With DFT (LDA), we obtain for the GaAlN₂ (112̄0) surface [P3m1] (slab thickness = 7.8 Å) an avg. NN distance r_NN of 1.848 angstrom, a film thickness measured between the outermost atomic centers of 6.329 angstrom and a smallest interatomic separation of 1.785 angstrom.
With DFT-r2SCAN, we obtain for the θ-Al₂Cu (101) surface (slab thickness = 7.5 Å) an avg. NN distance r_NN of 2.480 angstrom, a film thickness measured between the outermost atomic centers of 6.201 angstrom and a smallest interatomic separation of 2.421 angstrom.